Simulation summary

PBEsol gives Na₃TaSe₂Po₂ in Fmm2, orthorhombic a density ρ of 5.807 g/cm^3, a mean NN distance of 2.733 Å, a cell parameter a of 10.27 Å, a unit cell dimension b of 11.51 Å, a c-axis length of 7.992 Å and a mean first-shell distance at the Na site of 3.215 Å.

r2SCAN predicts that MoSi₂C₃ in I4̄m2, tetragonal has a density ρ of 4.627 g/cm^3, a mean NN distance of 1.918 Å, a cell parameter a of 3.103 Å, a c-axis length of 14.02 Å and a mean bond length between the Mo site and its 4 nearest neighbours of 2.045 Å.

r2SCAN gives HfSSe in Pnma a density ρ of 7.510 g/cm^3, a cell parameter a of 9.749 Å, a unit cell dimension b of 3.888 Å, a c-axis length of 6.756 Å and a mean bond length between the Hf site and its 7 nearest neighbours of 2.674 Å.

PBEsol predicts that NbIrAgPt in Pmmm, orthorhombic has a density ρ of 15.74 g/cm^3, a mean NN distance of 2.738 Å, a cell parameter a of 3.802 Å, a unit cell dimension b of 3.940 Å, a c-axis length of 4.141 Å and a mean bond length between the Ag site and its 12 nearest neighbours of 2.802 Å.

PBEsol predicts that ordered Ti₂Mg₀.₅Cd₀.₅ in Cmmm, orthorhombic has a density ρ of 5.102 g/cm^3, a mean NN distance of 2.777 Å, a mean nearest-neighbour (NN) distance of magnesium for a coordination number of 4 of 2.803 Å and a mean nearest-neighbour (NN) distance of cadmium for a coordination number of 4 of 2.803 Å.

r2SCAN gives Y₄Sc in I4/m, tetragonal a density ρ of 4.232 g/cm^3, a mean NN distance of 3.501 Å, a cell parameter a of 7.907 Å, a c-axis length of 5.028 Å and a mean bond length between the Y site and its 12 nearest neighbours of 3.545 Å.

PBEsol predicts that MgPtZn in Pm, monoclinic has a density ρ of 10.42 g/cm^3, a mean NN distance of 2.675 Å, a cell parameter a of 4.066 Å, a unit cell dimension b of 3.634 Å, a c-axis length of 6.466 Å and a β (conventional cell) of 108.2 °.

PBEsol predicts that CrGeSTe in R3̄m, rhombohedral has a density ρ of 5.834 g/cm^3, a mean NN distance of 2.662 Å, a cell parameter a of 3.865 Å, a c-axis length of 37.52 Å and a mean bond length between the Cr site and its 6 nearest neighbours of 2.657 Å.

r2SCAN predicts that V4ReCu3As4 in I4mm has a density ρ of 8.452 g/cm^3, a mean NN distance of 2.514 Å, a cell parameter a of 5.295 Å, a c-axis length of 12.34 Å, a mean nearest-neighbour (NN) distance of copper for a coordination number of 9 of 2.645 Å and a mean nearest-neighbour (NN) distance of rhenium for a coordination number of 9 of 2.619 Å.

r2SCAN gives Hf₂TaN₂ in R3m, rhombohedral a density ρ of 14.16 g/cm^3, a mean NN distance of 2.240 Å, a cell parameter a of 3.100 Å, a c-axis length of 23.93 Å and a mean bond length between the Ta site and its 6 nearest neighbours of 2.217 Å.

r2SCAN gives AuAl in P6₃/mmc, hexagonal a density ρ of 10.14 g/cm^3, a mean NN distance of 2.644 Å, a cell parameter a of 3.876 Å, a c-axis length of 5.635 Å and a mean bond length between the Al site and its 6 nearest neighbours of 2.644 Å. Experimentally, AuAl (distorted MnP (B31) type, P21/m) has a density of 11 g/cm³ (X-ray density, Guinier X-ray diffraction).

r2SCAN gives NbSi in Pnma, orthorhombic a density ρ of 6.538 g/cm^3, a mean NN distance of 2.509 Å, a cell parameter a of 6.511 Å, a unit cell dimension b of 3.759 Å, a c-axis length of 5.022 Å and a mean bond length between the Nb site and its 7 nearest neighbours of 2.651 Å.

r2SCAN gives wolfram in P6/mmm, hexagonal a density ρ of 18.75 g/cm^3, a mean NN distance of 2.584 Å, a cell parameter a of 4.672 Å, a c-axis length of 2.584 Å and a mean first-shell distance at the W site of 2.874 Å. Experiment gives W (cubic, Im-3m) a density of 19.3 g/cm³.

r2SCAN gives GaB₃Sb₃As in Pmm2, orthorhombic a density ρ of 5.849 g/cm^3, a mean NN distance of 2.231 Å, a cell parameter a of 3.778 Å, a unit cell dimension b of 7.551 Å, a c-axis length of 5.397 Å and a mean bond length between the B site and its 4 nearest neighbours of 2.275 Å.

r2SCAN predicts that ReWCr₁₀ in C2/m, monoclinic (remark: doubtful) has a density ρ of 9.443 g/cm^3, a mean NN distance of 2.554 Å, a cell parameter a of 8.379 Å, a unit cell dimension b of 5.936 Å, a c-axis length of 6.633 Å and a β (conventional cell) of 108.4 °.

r2SCAN predicts that CaMg2Se3 in Immm has a density ρ of 4.018 g/cm^3, a mean NN distance of 2.746 Å, a cell parameter a of 3.962 Å, a unit cell dimension b of 5.699 Å, a c-axis length of 11.92 Å and a mean nearest-neighbour (NN) distance of selenium for a coordination number of 6 of 2.822 Å.